DFT results

[HSE06] CuB6AsSe [Pmna, #53]: theoretical least direct gap = 1.24 eV
[HSE06] potassium magnesium bismuth selenide KMg2BiSe [Cmcm, #63]: theoretical least direct gap = 2.09 eV
[HSE06] C16H20B2N2 [P-1]: theoretical least direct gap = 2.75 eV
[HSE06] CsNaY3(O2)F9 [Ama2]: theoretical least direct gap = 6.61 eV
[HSE06] scandium tin sulfide Sc2SnS4 [Pnma, #62]: theoretical least direct gap = 1.90 eV
[r2SCAN+U] molybdenum oxide MoO2 [I4/m, #87]: theoretical least direct gap = 0.94 eV
[HSE06+D3] GaOCl [Pca21, #29]: theoretical least direct gap = 4.37 eV, density = 3.42 g/cm³, energy above competing phases = 1 meV/atom
[HSE06] ScSnSbO6 [P42nm]: theoretical least direct gap = 3.82 eV
[HSE06] Na2InHf2N4F [R-3m, #166]: theoretical least direct gap = 3.94 eV, density = 7.83 g/cm³, energy above competing phases = 77 meV/atom
[HSE06] Ba3Sc2IrO9 [P-3m1]: theoretical least direct gap = 1.30 eV
[HSE06] wurtzite-derived BeSiN2: theoretical least direct gap = 6.67 eV
[HSE06] KGa3Al2SnP6 [P3m1, #156]: theoretical least direct gap = 1.34 eV, density = 3.47 g/cm³, energy above competing phases = 24 meV/atom